Relaxed structures from a DFT study of W on Si's site at the 90° Shockley partial in Si (Fd-3m)

They can include metastable forms and reference structures, such as a clean host or a free molecule. Learned potentials proposed many of the starting structures, and made any amorphous part.

The defect in the dipole's cell (Si575W, net moment 2 μB), relaxed in r2SCAN:
576
Lattice="18.8602 -18.9094 0.0129 21.0645 18.9094 -0.0214 0 0 15.3992" pbc="T T T"
Si 19.629 -16.152 0.011
Si 21.818 -15.346 0.014
Si 21.732 -12.988 0.01
Si 17.263 -12.227 0.008
Si 23.918 -12.156 0.011
Si 10.541 -9.871 0.011
Si 17.249 -9.856 0.008
Si 23.902 -9.812 0.008
Si 19.479 -9.062 0.008
Si 19.523 -6.698 0.01
Si 26.144 -6.682 0.004
Si 8.259 -5.882 0.007
Si 15.071 -5.902 0.003
Si 21.755 -5.902 0.008
Si 28.358 -5.91 0.027
Si 34.845 -3.7 0.024
Si 28.434 -3.559 0.036
Si 15.174 -3.535 0.003
Si 21.871 -3.543 0.01
Si 3.679 -2.755 0.015
Si 17.45 -2.761 0.006
Si 24.11 -2.744 0.004
Si 17.746 -0.411 0.015
Si 1.074 0.395 0.021
Si 19.988 0.392 -0.002
Si 33.918 2.642 0.015
Si 20.256 2.742 0.007
Si 7.333 2.792 -0.001
Si 13.739 2.892 0.017
Si 22.502 3.543 0.007
Si 29.271 3.462 0.04
Si 15.949 3.601 0.008
Si 16.01 5.936 0.012
Si 22.609 5.901 0.004
Si 29.326 5.852 0.024
Si 31.578 6.632 0.008
Si 18.223 6.698 0.005
Si 24.85 6.685 0.007
Si 18.249 9.042 0.008
Si 11.639 9.063 -0.006
Si 24.886 9.051 0.002
Si 13.846 9.82 0.03
Si 20.454 9.842 -0.001
Si 27.119 9.839 0.012
Si 20.424 12.198 -0.004
Si 27.1 12.212 -0.002
Si 16.036 12.888 0.004
Si 22.631 12.994 -0.008
Si 22.538 15.352 -0.012
Si 3.342 -0.397 0.075
Si 7.627 0.43 0.068
Si 13.826 12.152 0.065
Si 30.645 -2.794 0.161
Si 13.35 0.609 0.264
Si 31.232 -0.536 0.644
Si 11.135 0.616 1.254
Si 11.724 -3.426 1.803
Si 33.354 -0.662 1.762
Si 10.572 2.867 1.759
Si 16.282 -16.166 1.92
Si 18.492 -15.355 1.927
Si 18.405 -12.998 1.93
Si 25.018 -12.956 1.921
Si 13.881 -12.268 1.932
Si 20.616 -12.202 1.931
Si 13.888 -9.872 1.924
Si 20.593 -9.845 1.93
Si 27.185 -9.814 1.908
Si 16.128 -9.07 1.936
Si 29.403 -9.091 1.929
Si 9.426 -9.043 1.94
Si 22.803 -9.041 1.934
Si 29.403 -6.771 1.938
Si 16.17 -6.692 1.938
Si 22.842 -6.69 1.933
Si 9.436 -6.637 1.926
Si 18.419 -5.911 1.936
Si 25.058 -5.903 1.928
Si 11.689 -5.827 1.866
Si 25.161 -3.55 1.931
Si 4.834 -3.53 1.944
Si 18.53 -3.547 1.94
Si 20.784 -2.754 1.932
Si 14.063 -2.704 1.908
Si 21.058 -0.403 1.917
Si 27.637 -0.418 1.898
Si 23.329 0.391 1.872
Si 37.656 0.383 1.877
Si 23.607 2.742 1.924
Si 4.067 2.763 1.928
Si 16.963 2.751 1.938
Si 32.689 3.371 1.943
Si 19.19 3.537 1.935
Si 25.891 3.502 1.925
Si 6.219 3.611 1.902
Si 12.706 3.728 1.922
Si 32.705 5.79 1.922
Si 19.293 5.891 1.931
Si 25.971 5.877 1.925
Si 12.728 6.036 1.933
Si 14.944 6.734 1.938
Si 21.515 6.694 1.929
Si 8.336 6.772 1.862
Si 28.257 9.041 1.936
Si 21.553 9.053 1.927
Si 17.156 9.822 1.937
Si 23.775 9.849 1.925
Si 17.128 12.159 1.942
Si 23.755 12.213 1.921
Si 19.309 12.984 1.919
Si 25.977 13.014 1.923
Si 19.213 15.338 1.912
Si 21.396 16.142 1.909
Si 21.048 18.496 1.901
Si 31.593 -6.003 2.024
Si 33.768 -2.946 1.953
Si 27.381 -2.776 1.959
Si 7.058 -2.703 1.953
Si 14.533 -0.375 2.01
Si 4.474 0.417 1.993
Si 16.753 0.396 1.964
Si 30.348 2.642 2.011
Si 28.229 6.646 1.964
Si 14.95 9.061 1.951
Si 31.577 -3.676 2.097
Si 6.788 -0.337 2.103
Si 29.844 0.327 2.321
Si 11.235 -0.342 3.462
Si 34.277 0.327 3.719
Si 9.461 3.686 3.693
Si 26.088 -9.065 3.841
Si 12.774 -9.036 3.842
Si 12.795 -6.635 3.821
Si 8.313 -3.387 3.85
Si 10.663 -2.649 3.751
Si 24.311 -0.402 3.832
Si 36.574 -0.427 3.789
Si 1.08 0.401 3.825
Si 26.529 0.372 3.789
Si 33.973 2.691 3.829
Si 13.679 2.781 3.828
Si 22.514 3.538 3.849
Si 36.193 3.525 3.826
Si 22.621 5.902 3.849
Si 9.443 6.011 3.764
Si 24.864 6.69 3.846
Si 24.905 9.065 3.844
Si 20.442 9.835 3.849
Si 20.414 12.191 3.844
Si 27.145 12.261 3.843
Si 22.619 12.987 3.841
Si 22.52 15.344 3.834
Si 18.114 16.136 3.841
Si 19.625 -16.149 3.855
Si 21.815 -15.343 3.861
Si 15.055 -13.018 3.852
Si 21.724 -12.992 3.857
Si 17.279 -12.218 3.856
Si 23.918 -12.193 3.855
Si 10.544 -9.873 3.86
Si 17.26 -9.853 3.856
Si 23.888 -9.849 3.855
Si 19.486 -9.062 3.856
Si 19.527 -6.702 3.857
Si 26.099 -6.736 3.854
Si 28.314 -6.031 3.861
Si 15.059 -5.874 3.862
Si 21.753 -5.904 3.857
Si 8.323 -5.802 3.86
Si 28.342 -3.722 3.872
Si 34.834 -3.642 3.899
Si 15.136 -3.496 3.869
Si 21.864 -3.549 3.854
Si 3.653 -2.76 3.856
Si 24.092 -2.756 3.852
Si 17.432 -2.747 3.868
Si 3.32 -0.402 3.855
Si 17.733 -0.398 3.925
Si 13.433 0.423 3.902
Si 20.007 0.389 3.878
Si 20.268 2.74 3.857
Si 26.975 2.704 3.877
Si 7.287 2.896 3.854
Si 15.895 3.549 3.858
Si 29.342 5.826 3.91
Si 15.986 5.901 3.862
Si 31.596 6.632 3.854
Si 18.204 6.673 3.855
Si 11.636 6.775 3.854
Si 18.239 9.02 3.855
Si 11.634 9.095 3.862
Si 13.852 9.819 3.881
Si 27.143 9.871 3.852
Si 13.839 12.143 3.915
Si 16.027 12.93 3.872
Si 30.477 -2.862 4.04
Si 29.307 3.428 3.964
Si 7.701 0.606 4.118
Si 29.917 -0.611 4.54
Si 9.904 0.609 5.12
Si 27.709 -0.603 5.544
Si 10.438 2.854 5.626
Si 11.715 -3.435 5.737
Si 33.415 -0.441 5.732
Si 37.71 0.393 5.695
Si 8.35 6.752 5.715
Si 21.109 18.508 5.737
Si 16.29 -16.16 5.776
Si 18.497 -15.358 5.785
Si 18.406 -12.999 5.785
Si 25.015 -12.941 5.795
Si 13.933 -12.21 5.778
Si 20.615 -12.207 5.786
Si 20.587 -9.851 5.785
Si 13.914 -9.833 5.767
Si 27.192 -9.824 5.763
Si 16.15 -9.05 5.779
Si 22.796 -9.057 5.781
Si 29.398 -9.06 5.799
Si 9.426 -9.047 5.786
Si 16.186 -6.683 5.777
Si 22.824 -6.71 5.785
Si 29.399 -6.737 5.81
Si 9.435 -6.645 5.782
Si 18.432 -5.907 5.782
Si 25.035 -5.937 5.781
Si 11.684 -5.833 5.76
Si 25.104 -3.602 5.786
Si 4.818 -3.542 5.772
Si 18.545 -3.548 5.782
Si 27.314 -2.887 5.781
Si 20.799 -2.753 5.784
Si 33.712 -2.805 5.788
Si 7.029 -2.705 5.765
Si 14.025 -2.699 5.818
Si 21.082 -0.404 5.798
Si 4.308 0.41 5.809
Si 16.597 0.4 5.849
Si 23.325 0.401 5.786
Si 16.947 2.744 5.785
Si 4.065 2.774 5.775
Si 23.596 2.752 5.782
Si 19.182 3.527 5.776
Si 25.866 3.531 5.779
Si 32.847 3.504 5.784
Si 6.224 3.633 5.796
Si 12.651 3.584 5.755
Si 12.695 5.93 5.765
Si 19.291 5.883 5.776
Si 25.964 5.897 5.778
Si 32.777 5.878 5.772
Si 14.908 6.695 5.787
Si 21.514 6.686 5.771
Si 28.218 6.675 5.801
Si 14.931 9.035 5.804
Si 21.552 9.046 5.77
Si 28.252 9.059 5.78
Si 17.146 9.797 5.779
Si 23.774 9.84 5.767
Si 17.129 12.135 5.776
Si 23.75 12.204 5.762
Si 19.309 12.979 5.769
Si 25.968 13.006 5.762
Si 19.225 15.336 5.763
Si 21.408 16.145 5.762
Si 31.604 -5.996 5.853
Si 31.582 -3.673 5.918
Si 6.521 -0.371 5.874
Si 14.272 -0.338 5.948
Si 30.623 2.68 5.872
Si 31.232 0.374 6.192
Si 9.81 -0.372 7.306
Si 10.411 -2.68 7.593
Si 36.734 -0.42 7.646
Si 26.814 0.338 7.574
Si 34.529 0.367 7.6
Si 9.456 3.679 7.586
Si 9.435 6.003 7.643
Si 19.631 -16.15 7.712
Si 21.82 -15.345 7.715
Si 15.065 -13 7.709
Si 21.732 -12.988 7.712
Si 17.286 -12.204 7.713
Si 23.917 -12.157 7.712
Si 10.547 -9.865 7.713
Si 17.262 -9.838 7.71
Si 23.899 -9.814 7.71
Si 12.784 -9.054 7.694
Si 19.489 -9.051 7.711
Si 26.107 -9.03 7.689
Si 12.817 -6.668 7.673
Si 19.528 -6.69 7.713
Si 26.136 -6.689 7.707
Si 8.26 -5.88 7.705
Si 15.075 -5.898 7.704
Si 21.758 -5.899 7.713
Si 28.349 -5.919 7.733
Si 34.823 -3.654 7.677
Si 28.401 -3.572 7.745
Si 8.187 -3.507 7.694
Si 15.177 -3.532 7.705
Si 21.872 -3.54 7.716
Si 3.684 -2.753 7.714
Si 17.453 -2.759 7.708
Si 24.11 -2.747 7.713
Si 17.752 -0.41 7.718
Si 24.484 -0.406 7.658
Si 1.087 0.398 7.721
Si 19.996 0.39 7.705
Si 20.252 2.74 7.704
Si 27.018 2.702 7.664
Si 34.005 2.699 7.712
Si 7.33 2.794 7.697
Si 13.737 2.891 7.716
Si 29.323 3.444 7.723
Si 22.494 3.543 7.699
Si 36.214 3.543 7.696
Si 15.947 3.6 7.707
Si 29.351 5.841 7.708
Si 16.009 5.935 7.709
Si 22.607 5.902 7.7
Si 31.602 6.642 7.695
Si 11.639 6.745 7.686
Si 18.224 6.692 7.701
Si 24.847 6.687 7.697
Si 18.253 9.033 7.7
Si 11.639 9.07 7.697
Si 24.885 9.054 7.696
Si 13.846 9.83 7.731
Si 20.455 9.842 7.695
Si 27.116 9.85 7.698
Si 20.428 12.197 7.691
Si 27.098 12.22 7.69
Si 16.028 12.922 7.686
Si 22.633 12.995 7.69
Si 22.544 15.353 7.685
Si 18.112 16.125 7.682
Si 3.351 -0.394 7.774
Si 7.623 0.431 7.765
Si 13.827 12.165 7.769
Si 30.614 -2.839 7.887
Si 13.348 0.608 7.963
Si 31.145 -0.589 8.391
Si 11.132 0.615 8.953
Si 33.364 -0.638 9.341
Si 11.723 -3.424 9.504
Si 10.571 2.866 9.457
Si 16.311 -16.157 9.632
Si 18.512 -15.347 9.639
Si 18.413 -12.991 9.636
Si 25.02 -12.953 9.623
Si 13.888 -12.258 9.632
Si 20.623 -12.196 9.636
Si 13.891 -9.865 9.626
Si 20.599 -9.84 9.634
Si 27.189 -9.808 9.611
Si 16.131 -9.065 9.637
Si 29.405 -9.08 9.634
Si 9.426 -9.04 9.637
Si 22.808 -9.035 9.637
Si 29.409 -6.756 9.647
Si 16.172 -6.688 9.641
Si 22.848 -6.685 9.637
Si 9.436 -6.635 9.627
Si 18.421 -5.908 9.639
Si 25.065 -5.895 9.634
Si 11.689 -5.824 9.566
Si 4.835 -3.529 9.644
Si 18.532 -3.544 9.644
Si 25.171 -3.543 9.641
Si 33.765 -2.927 9.617
Si 20.788 -2.752 9.638
Si 14.062 -2.704 9.608
Si 21.074 -0.402 9.626
Si 27.679 -0.411 9.626
Si 23.355 0.389 9.586
Si 37.718 0.394 9.593
Si 23.6 2.743 9.609
Si 4.069 2.764 9.63
Si 16.962 2.751 9.637
Si 32.714 3.379 9.627
Si 19.189 3.537 9.634
Si 25.876 3.506 9.591
Si 6.22 3.613 9.603
Si 12.705 3.727 9.621
Si 32.714 5.795 9.617
Si 19.293 5.891 9.629
Si 25.968 5.883 9.61
Si 12.728 6.035 9.631
Si 14.944 6.733 9.635
Si 21.515 6.694 9.626
Si 28.219 6.676 9.621
Si 8.338 6.776 9.564
Si 14.951 9.06 9.647
Si 21.553 9.053 9.624
Si 28.251 9.061 9.617
Si 17.159 9.817 9.621
Si 23.776 9.849 9.621
Si 17.134 12.152 9.609
Si 23.756 12.213 9.619
Si 19.316 12.976 9.616
Si 25.977 13.015 9.621
Si 19.226 15.327 9.601
Si 21.405 16.139 9.607
Si 21.088 18.497 9.614
Si 31.599 -5.988 9.734
Si 27.392 -2.764 9.679
Si 7.059 -2.703 9.653
Si 14.532 -0.375 9.71
Si 4.477 0.418 9.696
Si 16.752 0.396 9.663
Si 30.364 2.66 9.702
Si 31.58 -3.657 9.836
Si 6.79 -0.337 9.803
Si 29.876 0.357 10.112
Si 11.233 -0.342 11.161
Si 34.264 0.268 11.354
Si 9.462 3.685 11.393
Si 12.77 -9.037 11.542
Si 26.104 -9.039 11.543
Si 12.793 -6.635 11.522
Si 34.864 -3.692 11.532
Si 10.662 -2.649 11.452
Si 24.358 -0.398 11.548
Si 36.585 -0.443 11.457
Si 1.097 0.404 11.54
Si 26.597 0.374 11.528
Si 33.958 2.646 11.52
Si 26.928 2.726 11.547
Si 13.68 2.78 11.527
Si 22.515 3.54 11.543
Si 36.183 3.508 11.527
Si 22.62 5.904 11.546
Si 9.444 6.01 11.464
Si 31.581 6.627 11.541
Si 24.863 6.691 11.538
Si 18.239 9.024 11.549
Si 24.903 9.066 11.541
Si 20.444 9.831 11.549
Si 27.142 9.871 11.547
Si 20.417 12.187 11.544
Si 27.143 12.26 11.542
Si 16.041 12.892 11.542
Si 22.621 12.984 11.542
Si 22.522 15.34 11.535
Si 18.128 16.123 11.526
Si 19.638 -16.146 11.563
Si 21.825 -15.337 11.567
Si 15.041 -13.032 11.552
Si 21.732 -12.985 11.56
Si 17.27 -12.226 11.559
Si 23.926 -12.181 11.557
Si 10.542 -9.874 11.561
Si 17.256 -9.858 11.557
Si 23.902 -9.833 11.557
Si 19.484 -9.063 11.558
Si 19.529 -6.702 11.559
Si 26.131 -6.701 11.558
Si 28.347 -5.968 11.568
Si 15.056 -5.875 11.563
Si 21.756 -5.901 11.56
Si 8.322 -5.802 11.56
Si 28.422 -3.641 11.588
Si 15.134 -3.497 11.57
Si 21.872 -3.546 11.56
Si 8.312 -3.386 11.551
Si 3.656 -2.763 11.559
Si 17.429 -2.747 11.568
Si 24.103 -2.748 11.56
Si 3.331 -0.404 11.565
Si 17.731 -0.397 11.623
Si 13.431 0.423 11.601
Si 20.005 0.39 11.576
Si 20.268 2.742 11.555
Si 7.288 2.895 11.554
Si 15.897 3.549 11.558
Si 29.205 3.534 11.553
Si 15.987 5.901 11.56
Si 29.307 5.897 11.571
Si 18.205 6.676 11.552
Si 11.637 6.772 11.553
Si 11.635 9.092 11.561
Si 13.854 9.811 11.58
Si 13.843 12.133 11.613
Si 30.545 -2.702 11.772
Si 7.701 0.605 11.82
Si 30.244 -0.344 12.441
Si 9.904 0.608 12.821
Si 33.424 -0.726 13.299
Si 27.874 -0.522 13.282
Si 10.439 2.852 13.326
Si 11.713 -3.436 13.437
Si 37.688 0.382 13.378
Si 30.334 2.721 13.44
Si 32.741 3.415 13.444
Si 8.351 6.751 13.414
Si 21.097 18.503 13.436
Si 16.283 -16.172 13.468
Si 18.493 -15.361 13.487
Si 18.403 -13.002 13.485
Si 25.017 -12.941 13.495
Si 13.889 -12.257 13.475
Si 20.615 -12.205 13.486
Si 13.89 -9.864 13.465
Si 20.591 -9.847 13.485
Si 27.193 -9.825 13.461
Si 16.132 -9.071 13.478
Si 29.397 -9.064 13.495
Si 9.422 -9.048 13.485
Si 22.803 -9.045 13.48
Si 16.176 -6.697 13.476
Si 22.842 -6.695 13.484
Si 29.4 -6.742 13.507
Si 9.433 -6.646 13.482
Si 31.602 -6.01 13.55
Si 18.424 -5.915 13.481
Si 25.057 -5.907 13.48
Si 11.681 -5.834 13.46
Si 18.539 -3.554 13.481
Si 25.153 -3.563 13.485
Si 4.818 -3.547 13.476
Si 33.779 -3.001 13.471
Si 20.793 -2.755 13.483
Si 27.371 -2.81 13.483
Si 7.028 -2.707 13.467
Si 14.022 -2.699 13.517
Si 21.079 -0.405 13.493
Si 4.314 0.409 13.517
Si 16.594 0.402 13.547
Si 23.321 0.402 13.478
Si 16.95 2.745 13.485
Si 4.071 2.774 13.478
Si 23.589 2.754 13.48
Si 19.185 3.531 13.477
Si 25.853 3.54 13.477
Si 6.228 3.633 13.498
Si 12.653 3.582 13.454
Si 32.71 5.826 13.478
Si 12.697 5.927 13.463
Si 19.291 5.889 13.477
Si 25.954 5.905 13.477
Si 14.911 6.691 13.486
Si 21.517 6.685 13.473
Si 28.205 6.685 13.502
Si 14.934 9.03 13.502
Si 21.552 9.046 13.472
Si 28.246 9.065 13.483
Si 17.147 9.795 13.477
Si 23.776 9.836 13.469
Si 17.131 12.132 13.473
Si 23.75 12.2 13.465
Si 19.31 12.974 13.469
Si 25.969 12.999 13.466
Si 19.223 15.33 13.461
Si 21.406 16.141 13.461
Si 31.584 -3.69 13.605
Si 6.524 -0.373 13.579
Si 14.269 -0.337 13.647
W 31.841 0.896 14.059
Si 9.813 -0.373 15.007
Si 10.411 -2.681 15.294
Si 24.472 -0.402 15.35
Si 36.66 -0.421 15.304
Si 26.797 0.345 15.254
Si 34.384 0.278 15.303
Si 9.458 3.677 15.286
Si 9.435 6 15.341
Si 15.032 -13.035 15.402
Si 12.778 -9.062 15.393
Si 26.11 -9.025 15.386
Si 12.814 -6.673 15.371
Si 8.187 -3.508 15.395
Si 26.983 2.708 15.376
Si 36.164 3.499 15.371
Si 11.64 6.74 15.383
Si 18.109 16.128 15.379
